DFT results

1. LuCo3 (space group R-3m): optB88-vdW spin magnetic moment of Lu 0.15 Bohr magnetons, spin magnetic moment of Co 1.47 Bohr magnetons